Simulation summary

At the r2SCAN level, Ag at the Σ3 (111)[1-10] symmetric tilt grain boundary in fcc Cu (most stable site, one solute atom per 0.66 nm²) shows a nearest Cu neighbor distance of the Ag solute of 2.58 Å, a Bader charge on the Ag solute atom of -0.17 e and a Voronoi polyhedral volume of the Ag solute atom of 12.3 Å³.